When CuInSiSe4 (I-4, #82) is calculated with r²SCAN (remark: doubtful), the hole mass (harmonic mean over directions) is 0.444 m_e. We ran GGA-PBEsol on Cs4OBrI (I4mm) (remark: doubtful) and found that its hole mass (harmonic mean over directions) is 0.989 m_e. We ran r²SCAN on Na2LaTlI6 (R3, #146) and found that its hole mass (harmonic mean over directions) is 1.817 m_e. When LiYNiSi (F-43m) is calculated with LDA, the hole mass (harmonic mean over directions) is 0.397 m_e, the shear modulus (Hill average) is 54.48 GPa, the Young's modulus (Hill average) is 140.8 GPa, the elastic constant C11 is 200.0 GPa and the elastic constant C12 is 69.31 GPa.